## face-centered cubic Cu(111) with randomly deposited, annealed O at an areal density of 12.4 atoms/nm², sample-averaged (N = 2), 89 Å² surface area per cell
DFT (r2SCAN) results
remark: some of the deposited atoms didn't stay
mean Cu-O bond length between added atoms and the substrate: 1.90 Å